DFT results

Crystal & Case & Theory & Remark & Hf 4f7/2 binding energy (referenced to the vacuum level of the adsorbate-free surface, calibrated to one measured line) [eV] \\
\hline
hydroxylated m-HfO₂(1̄11) termination (per nm²: 2.3 terminal OH, 2.3 μ-OH, 2.3 H₂O) & surface Hf atom (bonded to 6 O, and to O of the adsorbate; 1.9 Å below the adsorbate-free surface's top heavy atom) beside reacted HCOOH (split into CHO2 (on Hf) and H (on O)), coverage 0.76 per nm² & r2SCAN ΔSCF on r2SCAN+rVV10 geometries & its lab check passed, but had no case like this; its calibration, in a metal, may not carry over; other products may be lower; less sure for a transition metal in a compound & 21.09 \\
(101)-oriented α-cristobalite SiO₂ with a single-silanol surface concentration of 4.9 × 10¹⁴ cm⁻² & Hf atom (in C6H20Hf2N3O3; bonded to 3 O, and to 2 O of the surface) of the adsorbed product of the step Hf-O-H* + Hf(NMe2)4 → Hf-O-Hf(NMe2)3* + HNMe2 (earlier: HfCl4 binds at O-H and loses Cl as HCl, then H2O replaces the grafted group's Cl with OH, releasing HCl (three times)), coverage 0.61 per nm² & r2SCAN ΔSCF on r2SCAN+rVV10 geometries & its lab check passed, but had no case like this; its calibration, in a metal, may not carry over; the product may have lower forms; less sure, as electrons probably drifted into a level that the hole pulls down; less sure for a transition metal in a compound & 22.43 \\